crystal & symmetry & method & volume [Å^3/atom] \\
\hline
yttrium titanium oxide Y2Ti3O9 & #11 & r²SCAN & 11.9 \\
sodium copper aluminum antimonide Na2CuAlSb2 & #72 & r2SCAN+rVV10 & 23.2 \\